According to harmonic transition-state theory on rev-vdW-DF2, the reaction Ru(dmpd)2* → Ru(CH3C(CH)CHC(CH2)CH3)(dmpd)* + H* on Ru(0001) precovered with 7.5 O per nm² (1.59 nm² cell, dmpd: 2,4-dimethylpentadienyl) (remark: this method missed its lab check on clean surfaces' barriers; any barrier to entering the layer is left out; may be too fast, as any rise to the separated fragments isn't counted) has a common logarithm of the reaction probability per surface collision from the gas phase at 300 °C, layer blocking not included of 0.0.
According to harmonic transition-state theory on r2SCAN+rVV10//rev-vdW-DF2, MoO2F2* dissociation to MoO2F* + F* on NH/Mo(110) with 10.7 NH species/nm² (1.12 nm² surface supercell) (remark: the same calculation in rev-vdW-DF2 missed its lab check on clean surfaces' barriers; the barrier may be too high, as the path starts above the reactants' lowest state; the layer rearranges into a higher form than its reference, and a lower one may exist; may be too fast, as any rise to the separated fragments isn't counted) has a common logarithm of the reaction probability per surface collision from the gas phase at 300 °C, layer blocking not included of 0.0.
According to harmonic transition-state theory on optB88-vdW//rev-vdW-DF2, the reaction Rh(EtCp)(cod)* → Rh(EtCp)* + cod* on Rh(211) (cod: 1,5-cyclooctadiene) (remark: the same calculation in rev-vdW-DF2 missed its lab check on barriers; the barrier may be far too high, as the path may not begin at the reactant's lowest pose; DFT didn't follow the whole path) has a common logarithm of the reaction probability per molecule striking the surface from the gas at 300 °C of 0.0.
According to harmonic transition-state theory on rev-vdW-DF2, CH3CH2OH* dissociation to CH2CH2OH* + H* on PF3/Ir(111) with 2.9 PF3 species/nm² (1.03 nm² surface supercell) (remark: this method missed its lab check on clean surfaces' barriers; any barrier to entering the layer is left out) has a common logarithm of the reaction probability per surface collision from the gas phase at 300 °C, layer blocking not included of -2.7.